Computed values

Q: What does HSEsol give for YIn3 intermetallic (space group I4/mmm)?
A: The density of states N(E) averaged over approximately E_F ± 0.2 eV is 0.441 states/eV per atom and the ⟨v_F⟩ is 8.837 10⁵ m/s.

Task: estimate the N12 result for the zinc tin selenide Zn2SnSe4 (space group I-4) (remark: doubtful).
Answer: one-third of the trace of the high-frequency dielectric tensor 7.948 and polarization-averaged long-wavelength refractive index 2.819